DFT results

We ran PET-OMat-S (machine-learned potential) on hexagonal WV4TaC6 in No. 174 (+1.6% biaxial strain parallel to (0001)) and found that its E_strained − E_unstrained is 9.262 meV/atom and its ⟨σ_∥⟩ (tension positive) is 9.279 GPa.